Simulation summary

Within r2SCAN, Cu self-diffusion in bulk Cu (remark: this method missed its lab check) is found to have a migration barrier of the Cu vacancy of 0.80 eV and a migration barrier of the Cu self-interstitial of 0.13 eV.